First-principles data

Ta-doped Σ27(115)[1-10] STGB in fcc Cu, replacing the most tightly squeezed copper atom, one solute atom for every 1.00 nm²; r2SCAN (remark: this method missed its lab check); segregation energy from a substitutional site in bulk Cu (negative if bound) 0.35 eV
Br at the Cu/TiN coincidence phase boundary with (111) planes facing each other and N-terminated TiN, substitutional solute on the Cu sublattice at 0.8 Å from the interfacial plane, 0.66 nm² per solute, 4:3 supercell matching, rotation 30°, in-plane strain in TiN of -2.4% and -2.4%; r2SCAN (remark: not checked against measurements; an idealized interface, with no sites tried inside the TiN); segregation energy from a substitutional site in bulk Cu (negative if bound) -0.11 eV